With r2SCAN, we obtain for the (110) surface of Cs₂KNiF₆ (cesium potassium nickel fluoride) [Fm-3m, No. 225] (thickness t = 9.4 Å) an average distance from each atom to its closest neighbor of 2.179 Å, a slab thickness between the outermost nuclei of 8.604 Å and a shortest nearest-neighbor distance of 1.789 Å.

With PBEsol, we obtain for a film with its surfaces parallel to the (101) planes of Mg-Hf-Zn compound Mg₂HfZn₃ (slab thickness ca. 12 Å, Miller indices {310} in the underlying cubic lattice, Li substitution at the outermost Mg positions) an average distance from each atom to its closest neighbor of 2.761 Å, a thickness t measured between outermost atomic centres of 11.32 Å and a nearest-neighbor distance between a substituted site and the rest of the film of 2.654 Å.

Calculations on the (11-20) surface of HfTi₂C₂ (hafnium titanium carbide) [R-3m, No. 166] (thickness t = 6.3 Å) with r2SCAN yield an average distance from each atom to its closest neighbor of 2.050 Å, a slab thickness between the outermost nuclei of 4.602 Å and a shortest nearest-neighbor distance of 1.962 Å.

With PBEsol, we obtain for a film with its surfaces parallel to the (100) planes of Mg-Ag-Cu compound MgAg₂Cu (thickness ≈ 10 Å, indexed as {110} in the underlying tetragonal cell, Cd substituted for the outermost Ag) an average distance from each atom to its closest neighbor of 2.718 Å, a thickness t measured between outermost atomic centres of 8.349 Å and a nearest-neighbor distance between a substituted site and the rest of the film of 2.673 Å.

Calculations on the (100) surface of MnCo3 [I4/mmm] (8.6 Å film) with PBEsol (remark: doubtful) yield an average distance from each atom to its closest neighbor of 2.402 Å, a slab thickness between the outermost nuclei of 7.205 Å and a shortest nearest-neighbor distance of 2.374 Å.

With r2SCAN, we obtain for the (101) surface of Pd-Ag-Zn compound PdAg₄Zn₅ [P4/mmm, No. 123] (thickness t = 9.1 Å) an average distance from each atom to its closest neighbor of 2.631 Å, a slab thickness between the outermost nuclei of 8.253 Å and a shortest nearest-neighbor distance of 2.502 Å.

Calculations on the (11-20) lanthanum indate surface [P6₃/mmc, No. 194] (thickness t = 7.6 Å) with HSE06 yield an average distance from each atom to its closest neighbor of 2.129 Å, a slab thickness between the outermost nuclei of 5.693 Å and a shortest nearest-neighbor distance of 2.017 Å.

Calculations on the (010) surface of CoIn2 [Fddd] (9.4 Å film) with PBEsol yield an average distance from each atom to its closest neighbor of 2.526 Å, a slab thickness between the outermost nuclei of 8.521 Å and a shortest nearest-neighbor distance of 2.352 Å.

Calculations on the (11-20) surface of AuBi2Te [R-3m] (4.2 Å film) with r2SCAN yield an average distance from each atom to its closest neighbor of 2.794 Å, a slab thickness between the outermost nuclei of 3.446 Å and a shortest nearest-neighbor distance of 2.760 Å.

With r2SCAN, we obtain for the (11-20) surface of Ru3RhPt2 [P3m1] (6.8 Å film) an average distance from each atom to its closest neighbor of 2.562 Å, a slab thickness between the outermost nuclei of 5.291 Å and a shortest nearest-neighbor distance of 2.478 Å.

Calculations on the (10-11) surface of ScFe₆Ge₆ (scandium iron germanide) [P6/mmm, No. 191] (thickness t = 7.5 Å) with r2SCAN (remark: not the ground state) yield an average distance from each atom to its closest neighbor of 2.498 Å, a slab thickness between the outermost nuclei of 6.484 Å and a shortest nearest-neighbor distance of 2.439 Å.

With r2SCAN, we obtain for the (110) surface of Ti-Au-Al compound TiAu₂Al [P4/mmm, No. 123] (thickness t = 6.5 Å) an average distance from each atom to its closest neighbor of 2.708 Å, a slab thickness between the outermost nuclei of 4.690 Å and a shortest nearest-neighbor distance of 2.643 Å.

Calculations on the (10-11) surface of Y₂Pt₆P (yttrium platinum phosphide) [R-3m, No. 166] (thickness t = 14.0 Å) with r2SCAN yield an average distance from each atom to its closest neighbor of 2.483 Å, a slab thickness between the outermost nuclei of 11.92 Å and a shortest nearest-neighbor distance of 2.306 Å.

Calculations on the (110) surface of Ru-Co-Ni-Al compound Ru₂CoNi₂Al₅ [P4/mmm, No. 123] (thickness t = 4.2 Å) with r2SCAN yield an average distance from each atom to its closest neighbor of 2.469 Å, a slab thickness between the outermost nuclei of 2.278 Å and a shortest nearest-neighbor distance of 2.432 Å.

With r2SCAN, we obtain for the (10-10) surface of Sc-Zr-Zn compound ScZr₂Zn₆ [P6/mmm, No. 191] (thickness t = 6.4 Å) an average distance from each atom to its closest neighbor of 2.633 Å, a slab thickness between the outermost nuclei of 4.458 Å and a shortest nearest-neighbor distance of 2.505 Å.

With r2SCAN, we obtain for the (11-20) surface of Ti-Ta-Nb-Mo compound TiTa₂NbMo₄ [R-3m, No. 166] (thickness t = 6.8 Å) an average distance from each atom to its closest neighbor of 2.734 Å, a slab thickness between the outermost nuclei of 4.517 Å and a shortest nearest-neighbor distance of 2.702 Å.

Calculations on the (11-20) B₂PSb surface [R3m, No. 160] (thickness t = 6.9 Å) with r2SCAN yield an average distance from each atom to its closest neighbor of 2.004 Å, a slab thickness between the outermost nuclei of 6.068 Å and a shortest nearest-neighbor distance of 1.907 Å.

Calculations on the (010) surface of Ni-In compound Ni₇In₃ [C2/m, No. 12] (thickness t = 5.7 Å) with r2SCAN yield an average distance from each atom to its closest neighbor of 2.499 Å, a slab thickness between the outermost nuclei of 4.329 Å and a shortest nearest-neighbor distance of 2.400 Å.

With HSE06, we obtain for the (010) Al₂Cs₂P₂S surface [C2/m, No. 12] (thickness t = 9.9 Å) an average distance from each atom to its closest neighbor of 2.613 Å, a slab thickness between the outermost nuclei of 9.008 Å and a shortest nearest-neighbor distance of 2.237 Å.

With HSE06, we obtain for the (11-20) barium fluorosilicate surface [R-3m, No. 166] (thickness t = 7.2 Å) an average distance from each atom to its closest neighbor of 1.826 Å, a slab thickness between the outermost nuclei of 6.038 Å and a shortest nearest-neighbor distance of 1.657 Å.

Calculations on the (10-10) surface of Gd-Cu-In compound GdCuIn [P-62m, No. 189] (thickness t = 19.2 Å) with PBEsol yield an average distance from each atom to its closest neighbor of 2.799 Å, a slab thickness between the outermost nuclei of 17.77 Å and a shortest nearest-neighbor distance of 2.704 Å.

Calculations on the (110) OSY surface [Cmce, No. 64] (thickness t = 5.1 Å) with HSE06 yield an average distance from each atom to its closest neighbor of 2.071 Å, a slab thickness between the outermost nuclei of 4.543 Å and a shortest nearest-neighbor distance of 2.007 Å.

Calculations on the (010) surface of YZrSe₃ (yttrium zirconium selenide) [P2₁/m, No. 11] (thickness t = 5.7 Å) with r2SCAN yield an average distance from each atom to its closest neighbor of 2.634 Å, a slab thickness between the outermost nuclei of 6.698 Å and a shortest nearest-neighbor distance of 2.533 Å.

Calculations on the (10-10) surface of Zr-Co-Ga compound Zr₂CoGa₃ [P6₃/mmc, No. 194] (thickness t = 9.0 Å) with r2SCAN yield an average distance from each atom to its closest neighbor of 2.655 Å, a slab thickness between the outermost nuclei of 7.799 Å and a shortest nearest-neighbor distance of 2.493 Å.